DFT results

DFT (r2SCAN) gives SrCaSn2O6 (P4/mmm) a density ρ of 5.814 g/cm³, an average distance from each atom to its closest neighbor of 2.181 Å, a cell length a of 4.038 Å, a unit-cell edge length c of 8.075 Å and an avg. NN distance at the Sn site (6 neighbors) of 2.019 Å.
DFT (r2SCAN) gives CuGaSSe (Pmm2) a mh* (harmonic average over directions) of 0.277 m_0.
vdW-DF-cx gives Zr3Mo3GaSn (R3) (uniaxial strain ε = +2.25% along [1-100]) a DOS within ~0.2 eV of EF of 1.048 states/eV per atom.
DFT (PBE) predicts that MgHgZnTe3 (P3m1) (-1.5% biaxial strain parallel to (0001)) has an εzz (z normal to the (0001) plane) of 1.065 %.
DFT (r2SCAN) predicts that Fe3Ir4In (Pmmm) has a net magnetic moment μ of 1.7 μB/atom.
revPBE predicts that 2H-SiC (P63mc) has a relative energy E_rel (reference: P3m1 structure) of 2.78 meV atom⁻¹.
DFT (PBEsol) predicts that Ti3Mo5 (C2/m) has a DOS within ~0.2 eV of EF of 0.972 states/eV per atom.
DFT (LDA) predicts that 2H-WSe2 has an electron effective mass m* of 0.45 m_0.
PET-OMat-S (machine-learned potential) gives HfZr2WF12 (R-3m) (uniaxial strain ε = +0.75% along [1-100]) a strain energy of 0.025 meV atom⁻¹ and an axial stress under uniaxial loading (tensile positive) of 0.310 GPa.
WC gives NaCu3O2 (R-3m) (at 2.5 GPa) a calculated minimum vertical band gap of 1.347 eV.
HSEsol predicts that PbZrN2 (P3m1) (at 6 GPa) has a calculated band gap of 1.0 eV.
hybrid DFT (HSE06) gives In4ScAlN6 (P3m1) a calculated minimum vertical band gap of 1.729 eV.
DFT (r2SCAN) predicts that CoPtPAs (Pmm2) has a cell volume per atom of 15 Å3/atom.
DFT (PBEsol) predicts that Ba2TiSnO6 (Amm2) has an electron effective mass m* of 0.41 m_0.
DFT (PBEsol) predicts that YAgOS (P3m1) has a cell volume per atom of 22 Å3/atom.
hybrid DFT (HSE06) predicts that ordered In0.5Ga0.25Al0.25Sb0.25As0.75 (Pmm2) has a calculated minimum vertical band gap of 0.967 eV.